{"compound": "Ru₄Cu₃O₁₂", "space_group": "No. 204", "method": "DFT-r2SCAN", "density [g/cm³]": 6.61, "energy above competing phases [meV/atom]": -6, "cohesive energy [eV/atom]": 4.75, "states at Fermi level [per eV per atom]": 0.25}